{"formula": "pristine NiSi(010) in the Pnma setting with b as the smallest lattice parameter", "case": "F atom (in F5W; bonded to W; F-W 1.89 Å) of reacted WF6 (split into F5W (on Si) and F (on Si)), coverage 0.89 per nm²", "xc": "r²SCAN on r²SCAN+rVV10 geometries", "remark": "the thin slab distorts; the surface is metastable, as it has a lower form; other products may be lower", "Bader charge of F (ground state) [e]": -0.66, "Bader charge of F (with the core hole, counting its charge) [e]": -0.02, "adsorbate's gain of Bader electrons with the core hole (which overstates the charge transfer)": 0.68}